First-principles data

| Formula | Space group | Case | Functional | Remark | Result |
|---|---|---|---|---|---|
| monoclinic CuTaO3 | C2/m | - | DFT (PBEsol) | - | volume 14 Å³ per atom |
| trigonal Cs2PbF6 | P-3m1 | - | vdW-DF3-opt2 | - | calculated band-gap energy 3.6 eV |
| Cd3Sc3As3Se2S | Cm | - | SevenNet-l3i5 (machine-learned potential) | - | compression modulus 48 GPa |
| BeO | P42/mnm | +4.5% biaxial strain in the (110) plane | optPBE-vdW | - | ΔE vs. the undeformed cell 39.31 meV per atom; direction-averaged in-plane stress σ_ip (positive for tension) 18.23 GPa |
| ZrNb2WP4 | Pmm2 | - | PET-OMat-S (machine-learned potential) | - | softest optical mode frequency at q = 0 (negative if unstable) 80.92 cm^-1 |
| orthorhombic ScNbO4 (scandium niobate) | Pnc2 | - | DFT (PBEsol) | - | Voigt–Reuss–Hill shear modulus 65.92 GPa; Hill Young's modulus E_H 174.5 GPa; Poisson's ratio (Hill) 0.324; isotropic aggregate V_P 7.226 km/s; polycrystalline shear wave velocity 3.691 km/s |
| tetragonal Mg5CdZn4Sn2 | I4/mmm | - | vdW-DF-cx | - | calculated band-gap energy 0.0 eV |
| Hf2TeSe3 | Cm | - | HSE06+D3(BJ) | doubtful: it includes the strain energy of another functional's geometry | energy relative to the composition-weighted average of HfSe2 and HfTe2 in their P-3m1 forms 10.06 meV per atom |
| tetragonal ordered Cd0.5Mg0.5Se | P4/mmm | on the lattice of CdMgS2 | DFT (r2SCAN) | - | average nearest-neighbor distance 2.674 Å; average nearest-neighbor distance at the 6-coordinate Se site 2.675 Å |
| cubic MnPd7 | Fm-3m | - | WC | not the ground state | total magnetic moment per atom 0.7 Bohr magnetons per atom |
| tetragonal La4N3 | I4/mmm | - | optB88-vdW | - | density of states N(E) averaged over approximately E_F ± 0.2 eV 0.406 states/eV per atom |
| cubic AlRuPdIn | F-43m | - | HISS+SOC | - | softest optical mode frequency at q = 0 (negative if unstable) 169.7 cm^-1 |
| TiIrCu | Cmcm | on the lattice of TiCoCu | DFT (r2SCAN) | - | softest optical mode frequency at q = 0 (negative if unstable) 62.55 cm^-1 |
| monoclinic V2Pd8NiRu | C2/m | +2.4% uniaxial strain along [010] | DFT (r2SCAN) | - | calculated band-gap energy 0.0 eV |
| Sn2Pt2S6TeSe | Cm | - | HSE06+D3(BJ) | doubtful: it includes the strain energy of another functional's geometry | formation enthalpy -0.5 eV/atom |
| trigonal LaZrPO6 | P312 | - | HLE17 | doubtful | CBM effective mass 9.24 mₑ |